compound, functional, dark current density (log10) [A/cm²]
vacancy–nitrogen defect in 7-micron silicon with a dopant density of 5E14/cm³, "VASP (PBE, full mesh)", -16.3
Te–Ga complex in a silicon layer with a thickness of 7 µm and a doping concentration of 1.5×10^15 cm^-3, drift-diffusion with capture rates from HSE06-corrected PBE levels and PBE couplings, -21.7